According to AM05, L21 TiFe2Al has a computed band gap Eg of 0.00 eV. At the GGA-PBEsol level, LaNbO4 (space group Cmc21, no. 36) shows a formation enthalpy of -3.24 eV/atom. According to GGA-PBEsol, In2Ag3Au3Sb2 (space group P21/m, no. 11) (SL with (m, n) = (2, 2)) (remark: doubtful: it relaxed to a cell whose proportions differ from the given one's by over 8%) has a volume of 20.4 Å³/atom. According to PET-OMat-S+D3(BJ) (machine-learned potential), Ga4TeSeS2 (space group P3m1, no. 156) (SL with (m, n) = (1, 1)) has a Voigt–Reuss–Hill shear modulus of 17.26 GPa, a Hill-averaged Young's modulus of 43.58 GPa, a max. Γ phonon freq. (computed cell) of 316.8 1/cm and a Poisson's ratio νH in the Hill approximation of 0.262. At the r2SCAN+rVV10 level, a two-dimensional structure of CoSe (180°-twisted bilayer, Se-on-Se stacking) shows a work function of 4.52 eV. At the HSE level, FeCoPt6 (space group Fm-3m, no. 225) (SL with (m, n) = (1, 1)) shows a density of states within about 0.4 eV of the Fermi energy of 0.401 states/eV per atom, a spin polarization ratio near the Fermi energy of 14.25 % and a largest atomic spin magnetic moment of 3.754 μB. At the HSE level, Pt2SnGeO2 (space group Pc, no. 7) (SL with (m, n) = (1, 1)) shows a volume of 15.0 Å³/atom. According to SevenNet-0 (machine-learned potential), TiGeO4 (space group Cmmm) (1 + 1 superlattice) has a volume of 10.3 Å³/atom. At the PBEsol+DMFT level, VCrSnC (space group P-3m1, no. 164) shows a largest paramagnetic-state d-shell local moment at long times of 0.693 μB, a maximum instantaneous local moment of a d shell of 2.045 μB and a quasiparticle mass enhancement of 1.504. According to DSH, Ga2VPO8 (space group P-4) (2 + 2 superlattice) has a median optical transition energy E_med of 14.08 eV. At the WC level, BaMgO4 (space group C2) (remark: doubtful: it includes the strain energy of another functional's geometry) shows a formation enthalpy of -1.64 eV/atom. At the PET-OMat-S (machine-learned potential) level, TiSnS4 (space group Imma) (1 + 1 superlattice) shows a B0 of 40 GPa. According to HSE, SrCaPd2Ga (space group P2, no. 3) (SL with (m, n) = (2, 2)) has a density of states within about 0.4 eV of the Fermi energy of 0.395 states/eV per atom. According to PET-OMAD-S (machine-learned potential), Hf2IrPdSi2 (space group Pmc21, no. 26) (SL with (m, n) = (1, 1)) has a θD^el of 368.2 K. According to GGA-PBEsol, MnCoSi (space group Pnma, no. 62) has a formation enthalpy of -0.48 eV/atom. According to DFT-LDA, Pb2SeS (space group P4/mmm) (3 + 3 superlattice) has a B0 of 62 GPa.